At the r2SCAN level, the NbWB (130) surface (space group Cmcm) shows a surface energy of 3.83 J/m². At the r2SCAN level, the Ho₂Pt (211) surface (space group I4/mcm) shows a surface energy of 1.08 J/m². According to r2SCAN, the MgCu₂Be₃ (112̄0) surface (space group P6/mmm) has a surface energy of 1.92 J/m². According to r2SCAN, the Ruddlesden-Popper Ba₂SnO₄ (001) surface has a surface energy of 0.55 J/m². According to r2SCAN, the (0001) surface of NaTi2O3 (space group P-3m1) has a surface energy of 0.78 J/m². According to r2SCAN, the Cu₆AgAu₅ (221) surface (space group C2/m) has a surface energy of 1.13 J/m². According to r2SCAN, the Sr₈Hf₃Ge₅O₂₄ (101) surface (space group I4₁/a) (remark: may be polar) has a surface energy of 1.34 J/m². According to r2SCAN, the Sr₇O(AsO₄)₄ (022̄1) surface (space group R3̄m) (remark: may be polar) has a surface energy of 0.69 J/m². According to r2SCAN+rVV10, the Cs₂C₂O₄ (021) surface (space group P2₁/c) has a surface energy of 0.32 J/m². According to r2SCAN+rVV10, the Nb₄C₂SeCl₂ (0001) surface (space group R3m) has a surface energy of 0.16 J/m². At the r2SCAN level, the MgPtGa₂ (113) surface (space group Cmcm) shows a surface energy of 1.13 J/m². At the r2SCAN level, the Bi₃ScO₆ (112̄0) surface (space group R3̄) shows a surface energy of 0.28 J/m².